According to r2SCAN+rVV10, the etch step (*O)3GeF + HF(g) → (*O)2GeF2 + *OH (HF breaking the Ge-O back bond; Ge in place of the reacting Si atom) on α-cristobalite SiO2(101) with 4.9 single silanols per nm² (1.63 nm² cell) has a final-state length of the newly formed Ge–F bond of 1.71 Å and a final-state length of the newly formed O–H bond of 0.97 Å.